Computed values

Crystal & Method & Remark & Result \\
\hline
Ar(100) (Fm-3m)/SrSiO3(100) (C2/c) junction, lattice match 2 & r2SCAN+rVV10 & - & work of separation 0.184 J/m²; shortest distance across 3.24 Å; interface dipole -0.0904 eV \\
Pt(111) (Fm-3m)/Y5Ge3(0001) (P6_3/mcm) junction & r2SCAN+rVV10 & - & work of separation 4.59 J/m²; shortest distance across 2.48 Å; contact potential 3.39 eV \\
Fm-3m Ir2P(111) on P63mc ZnO(0001)A & r2SCAN+rVV10 & this method failed a lab check: work of separation & work of separation 1.85 J/m² \\
Mo5Ge3(110) (I4/mcm)/Cu(110) (Fm-3m) junction & r2SCAN+rVV10 & - & work of separation 3.61 J/m²; shortest distance across 2.34 Å; contact potential -0.0401 eV \\
Fm-3m ScAs(100) on R3c BiFeO3(11-20) & r2SCAN+rVV10 & this method failed a lab check: work of separation & work of separation 1.52 J/m² \\
F-43m LiZnN(110) on Fm-3m ZrO2(110) & r2SCAN+rVV10 & - & work of separation 2.93 J/m²; shortest distance across 1.84 Å; interface dipole 0.0967 eV \\
HfS2(0001) (P-3m1)/AgAlS2(110) (I-42d) junction & r2SCAN+rVV10 & - & work of separation 0.205 J/m²; shortest distance across 3.33 Å; interface dipole -0.0145 eV \\
TlCl(110) (Pm-3m)/BN(110) (F-43m) junction & r2SCAN+rVV10 & - & work of separation 0.385 J/m²; shortest distance across 2.05 Å; interface dipole -0.891 eV \\
NaI(110) (Fm-3m)/CuGaSe2(110) (I-42d) junction & r2SCAN+rVV10 & - & work of separation 0.293 J/m²; shortest distance across 2.77 Å; interface dipole -1.14 eV \\
Na(111) (Im-3m)/Ti2GaN(0001) (P6_3/mmc) junction & r2SCAN+rVV10 & - & work of separation 1.44 J/m²; shortest distance across 2.96 Å; contact potential -2.18 eV \\
SnTe(100) (Fm-3m)/BaSi2O5(100) (Pnma) junction, lattice match 2 & r2SCAN+rVV10 & - & work of separation 0.359 J/m²; shortest distance across 2.23 Å; interface dipole 2.25 eV \\
Na(110) (Im-3m)/Nb5Si3(101) (I4/mcm) junction & r2SCAN+rVV10 & - & work of separation 1.28 J/m²; shortest distance across 2.86 Å; contact potential -1.06 eV \\